When niobium cluster containing 4 atoms, supported on aluminum(111) (unreacted adsorbed state) is calculated with GGA-PBEsol (remark: the same calculation in r2SCAN+rVV10 missed its lab check; rests on an intact structure that is metastable against reacting with the surface), the energy of the heaped or upright form less the flat-lying form is 0.93 eV. We ran DD-PBE0 on HSE06 geometries on substitutional Mn on the Si site in zincblende Si0.5Ge0.5 (an ordered alloy, charge -1, spin 2, about Cs symmetry, nucleus: Si with 4 Ge at 2.36 to 2.41 Å, 3.99 Å from the atom with the most spin, mean of 2 alike) (remark: may be spin-contaminated) and found that its net spin on the atom (in its Voronoi cell) is 0.018 electrons. When the reaction Si3H8* → SiH3SiH2* + SiH3* on Si-terminated IrSi(011) (axes b < a < c) precovered with 5.1 F per nm² (supercell area of 1.57 nm²) is calculated with RPBE//rev-vdW-DF2 (remark: not checked against measurements; an adsorbed state may be short-lived; it may split as it lands; a bond is so stretched that an adsorbate may be little more than its pieces), the reaction energy (each species adsorbed separately) is -2.12 eV. We ran PBEsol on r2SCAN geometries on substitutional Cd on the Ti site in TiTaN2 in I41/amd, #141 (ordered alloy) (remark: not checked against measurements) and found that its solution energy (against bulk Cd and bulk Ti) is 5.70 eV. When a surface Hf atom (bonded to 6 O, and to N of the adsorbate; 1.1 Å below the adsorbate-free surface's top heavy atom) beside reacted SiMe3(NHSiMe3) (split into C3H10NSi (on Hf) and C3H9Si (on O)) on bare monoclinic HfO2(001) (coverage 0.95 per nm²) is calculated with PBEsol ΔSCF on r2SCAN+rVV10 geometries (remark: its lab check passed, but had no case like this; the surface is metastable, as it has a lower form; other products may be lower; less sure for a transition metal in a compound), the core-level Hf 4f7/2 binding-energy shift (relative to the substrate's own line) is -0.19 eV. We ran DD-RSH-CAM on substitutional Cr on the As site in monoclinic As2Se3 (site 4e (3 × Se, mean bond length 2.42 Å)) (remark: this method missed its lab check on levels) and found that its emission width at 300 K (electron capture at charge 0) is 0.32 eV. We ran HSE06 on r2SCAN geometries on a Ga atom (bonded to 4 O; 3.92 Å from the defect) at interstitial H (charge -1; as H on metal; nearest metals Ga at 1.5 Å, Ga at 2.6 Å, Ga at 2.6 Å, Ga at 2.7 Å and Ga at 3.4 Å) in amorphous Ga2O3 (remark: such values missed their lab check; a learned potential made the glass; usually not the lowest form at this charge) and found that its quadrupole coupling C_Q of ⁷¹Ga is -13.8 MHz. When a Ga atom (bonded to 5 O; 3.66 Å from the defect) at an O vacancy holding one H (charge -1; as H on metal; the missing O was bonded to 2 Ga and 2 Zn; nearest metals Ga at 1.6 Å, Zn at 1.7 Å, Zn at 2.0 Å, Ga at 2.5 Å and Zn at 3.4 Å) in InGaZnO4 quenched into the amorphous state at 3 K ps⁻¹ is calculated with r²SCAN (remark: such values missed their lab check; a learned potential made the glass; it may ionize in a larger cell; metals trap two of the electrons, and in HSE06 such forms are almost never as stable as charge +1), the quadrupole coupling C_Q of ⁷¹Ga is 5.9 MHz and the field-gradient asymmetry η is 0.66. We ran HSE on substitutional Ni on the B site in zincblende BN (net spin moment: 3 μB for charge 0, 2 μB for charge -1) and found that its mass-weighted displacement ΔQ between the charge states (0/-1) is 0.70 amu^½ Å and its largest displacement of an atom between the charge states (0/-1) is 0.09 Å. When an In atom (bonded to 6 O; 3.66 Å from the defect) at interstitial H (charge -1; as a hydroxyl; nearest metals Zn at 2.3 Å, Zn at 2.3 Å, Zn at 2.6 Å, In at 2.6 Å and In at 2.6 Å) in amorphous InZnO_x (In/Zn = 1/5) is calculated with HSE06 on r2SCAN geometries (remark: such values missed their lab check, which had only other elements; a learned potential made the glass; metals trap two of the electrons, and in HSE06 such forms are almost never as stable as charge +1), the quadrupole coupling C_Q of ¹¹⁵In is -315 MHz. We ran HSE06 ΔSCF on r2SCAN geometries on the As-Be pair (As_N–Be_i) in wurtzite GaN in P63mc, #186 (charge +2, atom: Ga with 3 N at 1.89 to 2.02 Å, 1 As at 2.26 Å and 1 Be at 2.58 Å, 2.3 Å from the defect) (remark: such values missed their lab check, which had only other elements) and found that its core-level Ga 2p binding-energy shift (relative to the perfect crystal) is 0.89 eV. When the reaction O-Cu(hfac)* + H2O → O-Cu(OH)* + Hhfac (co-reactant's ligand exchange; following O-H* + Cu(hfac)2 → O-Cu(hfac)* + Hhfac; the grafted Cu is bonded to one O of the surface) on SiO2(101) surface (α-cristobalite) bearing 4.9 OH/nm² as single silanols (1.63 nm² supercell) is calculated with r2SCAN+rVV10, the length of the new Cu-O bond in the product is 1.83 Å and the length of the new H-O bond in the product is 0.97 Å. We ran r2SCAN ΔSCF on r2SCAN+rVV10 geometries on an N atom (bonded to H and 2 C, and to Mo of the surface) of intact adsorbed HNEt2 on bare Mo(110) (coverage 0.89 per nm²) (remark: its lab check passed, but had no case like this) and found that its core-level N 1s binding energy (from the Fermi level, calibrated to one measured line) is 399.84 eV. When HBr adsorbed on Si-terminated tetragonal WSi2(112) precovered with 6.4 Br per nm² (1.24 nm² cell) is calculated with r2SCAN+rVV10//rev-vdW-DF2 (remark: the same calculation in rev-vdW-DF2 missed its lab check on clean surfaces; the surface itself rearranges; the layer has a lower arrangement that the search missed), the adsorption energy (negative if bound) is -0.24 eV and the change in adsorption energy from the clean surface (positive if weaker) is 0.07 eV. When N on O's site next to N on O's site in θ-Al2O3 in C2/m (in its lowest form at each charge) is calculated with HSE (remark: not checked against measurements), the change in formation energy at a hydrostatic volume change of -1.5% (charge +2, Fermi level at the valence band top) is 130 meV, the change in formation energy at a hydrostatic volume change of +1.5% (charge +2, Fermi level at the valence band top) is -133 meV, the change in formation energy at -2% biaxial strain in the (001) plane (charge +2, Fermi level at the valence band top) is 152 meV, the change in formation energy at +2% biaxial strain in the (001) plane (charge +2, Fermi level at the valence band top) is -150 meV, the change in formation energy at -1% strain under uniaxial stress along [100] (charge +2, Fermi level at the valence band top) is -60 meV and the change in formation energy at +1% strain under uniaxial stress along [100] (charge +2, Fermi level at the valence band top) is 62 meV. We ran r²SCAN on O interstitial near the o-Hf0.5Zr0.5O2(100)/a-SiO2 interface (site in a-SiO2 at 4.4 Å from interface no. 1, coordinated by 2 Si in the 0 state and by 2 Si in the -2 state) (remark: one site in one model; shallow levels aren't counted; the defect moves or rebonds away from this site; its depth differs with its charge) and found that its stable charge with the Fermi level at the VBM of orthorhombic Hf0.5Zr0.5O2 is 0.00 e and its stable charge with the Fermi level at the CBM of orthorhombic Hf0.5Zr0.5O2 is -2 e. We ran r2SCAN+rVV10 on one NH3 molecule in a-SiOₓ (x = 1.5, Si44O66 model) (at one cell's bottleneck, in a ring of 9 Si and 6 O atoms, centred 1.85 Å from the nearest atom of the undisturbed glass, closest contact H to O 1.90 Å) (remark: not checked against measurements; the glass is a bond-switching model; for the intact gas, which may also react with the glass) and found that its barrier to permeation (highest point of the easiest path through the glass, relative to the free gas) is 0.80 eV, its barrier to diffusion (highest point of the easiest path through the glass, relative to the lowest site) is 1.46 eV and its zero-point correction to the barrier to permeation is 0.11 eV. When one Cl2 molecule in Si22C22O33H66 supercell representing low-k OSG (SiCOH) with one terminal methyl per Si (deepest energy well in a single cell, centered 2.2 Å from the closest atom of the undisturbed matrix, with a closest contact of 2.58 Å between Cl and O) is calculated with PBE0-D3(BJ) on r2SCAN+rVV10 geometries (remark: not checked against measurements; the glass is a bond-switching model; for the intact gas, which may also react with the glass), the solution energy (from the free gas, negative if bound) is -0.33 eV. We ran GGA-PBEsol on V at the coincidence interface of Cu(111) with Ti-terminated TiN(111) (one solute atom per 0.66 nm², matched at 4:3 surface cells, rotated by 30°, TiN strained by -2.4% and -2.4%) (remark: the same calculation in r2SCAN missed its lab check; an idealized interface, with no sites tried inside the TiN; the conductor would break within itself first) and found that its Rice-Wang change in the work of separation per solute atom (negative if embrittling) (solute on the Cu fracture surface) is 0.43 eV. We ran PBEsol + non-self-consistent spin-orbit coupling on a free-standing 1.13 nm thick (111) film of Pt in Fm-3m, #225 (slab of 5 atomic layers, ordered O adlayer (7.5 atoms/nm²) on the top surface, 300 K, transport along [1-21]) (remark: not checked against measurements) and found that its ballistic conductance per width (Fermi level shifted by -0.2 eV) is 17.3 G₀/nm, its ballistic conductance per width (Fermi level shifted by -0.1 eV) is 17.3 G₀/nm, its ballistic conductance per width (Fermi level shifted by +0.1 eV) is 14.6 G₀/nm and its ballistic conductance per width (Fermi level shifted by +0.2 eV) is 14.1 G₀/nm. When the surface reaction C2H4* + O* ⟶ CH2CH* + OH* on the Rh(100) slab is calculated with r2SCAN+rVV10//rev-vdW-DF2 (remark: not checked against measurements), the reaction energy (each species adsorbed separately) is -0.29 eV. We ran r2SCAN molecular dynamics on a recoiling S atom in MoS2 (2H polytype, bonded to 3 Mo, 150-atom cell at 0 K, at r2SCAN+rVV10's lattice, kicked along [-1 0.04 0.96 0.42], 4° from pointing at a bonded neighbour, on a line that passes 0.2 Å from the Mo atom 2.4 Å ahead, one trajectory after a recoil of 24.8 eV) and found that its time of the highest potential energy is 111.7 fs, its distance of the struck atom from its site (at the highest potential energy) is 3.06 Å, its closest Mo-Mo approach in the cell is 2.48 Å, its closest Mo-S approach in the cell is 1.49 Å and its closest S-S approach in the cell is 1.81 Å. We ran RPBE//rev-vdW-DF2 on the reaction Ni(dmap)2* → Ni(CH3N(CH3)CH2C(CH3)O)(dmap)* + H* on Ni(111) (dmap: 1-dimethylamino-2-propoxide) (remark: the reactant is unbound in this method, so this means little) and found that its activation barrier from the adsorbed reactant is 0.63 eV. We ran r2SCAN+rVV10 on the reaction CCl4(g) → CCl3* + Cl* (dissociative adsorption; CCl3 goes to the As atom and Cl to the Ga atom) at a threefold atom at the trench's edge and the dimer atom that it bears (bare Ga and bare As) on clean GaAs(001)-β2(2×4) (2.55 nm² cell) (remark: a carrier lies partly on the slab's underside) and found that its zero-point correction to the adsorption energy before reaction is 0.01 eV and its zero-point correction to the reaction energy (from the separated reactants to the product) is 0.02 eV. We ran harmonic transition-state theory on rev-vdW-DF2 on the reaction Al(CH3)F* → Al(CH3)* + F* on Al/Rh-terminated RhAl(110) precovered with 6.9 Al(CH3) per nm² (1.01 nm² cell) (remark: this method missed its lab check on clean surfaces' barriers; the layer rearranges into a higher form than its reference, and a lower one may exist; an adsorbed state may be short-lived; the saddle has no imaginary mode on a rigid slab; the surface itself rearranges) and found that its log10 of the forward rate constant in s⁻¹ (200 °C) is -2.4, its log10 of the forward rate constant in s⁻¹ (300 °C) is 0.4 and its log10 of the forward rate constant in s⁻¹ (400 °C) is 2.3. When the reaction H2* + Cl* → HCl* + H* on Co/Si-terminated CoSi(100) precovered with 8.5 Cl per nm² (1.17 nm² cell) is calculated with rev-vdW-DF2 (remark: the barrier may be too high, as the path starts above the reactants' lowest state; the surface itself rearranges), the H-H distance in the transition state (breaking bond) is 0.97 Å, the H-Cl distance in the transition state (forming bond) is 1.79 Å, the magnitude of the transition state's imaginary frequency (rigid slab) is 134 cm-1, the net Bader charge on the adsorbate in the transition state is -0.37 e and the zero-point correction to the forward barrier is -0.07 eV. When an extra Ni atom in fluorosilicate glass (SiOF) with 7% F (charge +1, Fermi level at mid-gap, mean over cells' lowest sites) is calculated with DD-PBE0 on r2SCAN geometries (remark: not checked against measurements; the glass is a bond-switching model), the solution energy (against a free Ni atom) is -1.99 eV. When one HCl molecule in a-GeS2 (at one supercell's bottleneck, with a closest H–S contact of 2.69 Å and its centre 2.34 Å from the nearest atom of the empty host) is calculated with rev-vdW-DF2 on r2SCAN+rVV10 geometries (remark: not checked against measurements; a learned potential made the glass; for the intact gas, which may also react with the glass; the top is approximate, as no saddle converged), the barrier to permeation (highest point of the easiest path through the glass, relative to the free gas) is 0.42 eV and the barrier to diffusion (highest point of the easiest path through the glass, relative to the lowest site) is 0.89 eV. We ran r2SCAN+rVV10 on Ga2SSe2 quintuple layer of α-In2Se3 type (Se-Ga-S-Ga-Se from the top) (relaxed from a polar start, tetrahedral metal below and octahedral metal above) (remark: not checked against measurements) and found that its thickness between its outer atomic planes is 6.09 Å, its height of the middle anion above the metals' mean is 0.342 Å, its out-of-plane 2D polarization (positive upward) is -12.34 pC/m and its electrostatic potential step (vacuum above minus below) is -1.393 V. We ran DD-PBE0 on Cl on O's site in amorphous In-Ga-Zn oxide (In:Ga:Zn = 1:3:2) (at an O site originally bonded to Ga at 1.84 Å, Ga at 1.85 Å, Zn at 1.99 Å) (remark: a learned potential made the glass; not checked against measurements; one site in one model) and found that its Fermi level, counted upwards from the conduction band minimum, at which the ion takes two electrons and parts into a neutral O vacancy and a distant ion (charge +1) is -0.35 eV. We ran binary-encounter-Bethe (BEB) theory on G0W0 levels//ωB97X-D3(BJ) on gaseous NbF5(SMe2) (name: (dimethyl sulfide)pentafluoroniobium) (remark: not checked against measurements) and found that its total electron-impact ionization cross section at 12 eV is 0.161 Å², its total electron-impact ionization cross section at 15 eV is 0.832 Å², its total electron-impact ionization cross section at 20 eV is 4.28 Å², its total electron-impact ionization cross section at 30 eV is 10.3 Å², its total electron-impact ionization cross section at 50 eV is 16.2 Å² and its total electron-impact ionization cross section at 70 eV is 18.3 Å². When gaseous Sb(OH)(OiPr)2 (name: hydroxodiisopropoxoantimony) is calculated with binary-encounter-Bethe (BEB) theory on G0W0 levels//ωB97X-D3(BJ) (remark: not checked against measurements), the total electron-impact ionization cross section at 10 eV is 0.0186 Å², the total electron-impact ionization cross section at 12 eV is 0.637 Å², the total electron-impact ionization cross section at 15 eV is 3.07 Å², the total electron-impact ionization cross section at 20 eV is 8.94 Å², the total electron-impact ionization cross section at 30 eV is 17.7 Å² and the total electron-impact ionization cross section at 50 eV is 25.2 Å².